When the Al2As2InP(100) surface in I-4m2, No. 119 (6.1 Å film) is calculated with revTPSS (remark: doubtful: it includes the strain energy of another functional's geometry), the surface energy γ is 0.7 J m⁻².
We ran PBEsol on the As3Ga2In2P(010) surface in Cm, No. 8 (6.2 Å film) and found that its average nearest-neighbor distance is 2.457 Å, its film thickness (nucleus to nucleus) is 4.827 Å and its shortest interatomic distance is 2.342 Å.
When the (11-20) surface of In2Ga2As3Sb in R3m (10.6 Å film) is calculated with PBEsol, the ionization potential (IP) is 4.8 eV.
When Vac_Si (q = 0) (next to 4 Si) in CSi3 in P-4m2, No. 115 (32-atom cell) is calculated with BLYP, the DOS within ~0.4 eV of EF is 0.077 states/eV per atom.
We ran PET-OMAD-S (machine-learned potential) on AlGa2SbAs2 in P3m1 (remark: doubtful: the cell and its end members may not have kept one structure) and found that its energy relative to the composition-weighted average of Ga3SbAs2 and Al3SbAs2 in their P3m1 forms is -5.891 meV/atom.
When a nanosheet of MoSTe3W in Pmc21, No. 26 (1 layer) is calculated with HSE06@PBE, the computed Eg^dir is 1.648 eV.
We ran PBE on Ag_S (q = 0) (next to 1 Ag and 3 Al) in AgAl5S8 in F-43m, No. 216 (28-atom cell, from the pure elements) and found that its E_f is 3.9 eV.
We ran PBE on the Li2O3V(010) surface in Cc, No. 9 (4.2 Å film) and found that its ionization potential (IP) is 2.9 eV.
When ordered Si2.25Ge0.75N4 in P1, No. 1 is calculated with PW91 (remark: doubtful: it includes the strain energy of another functional's geometry), the energy relative to the composition-weighted average of Ge3N4 and Si3N4 in their P31c forms is 5.705 meV/atom.
We ran vdW-DF-C09 on a nanosheet of AlGaMgS4 in R3m, No. 160 (2 layers) (remark: doubtful) and found that its E_vac − EF is 7.2 eV.
When the (100) surface of CdZnTe2 in Pmn21 (4.5 Å film) is calculated with r²SCAN, the surface energy γ is 0.2 J m⁻².
When Al2CoRu in P4/mmm, No. 123 is calculated with r²SCAN, the cell volume per atom is 12 Å^3/atom.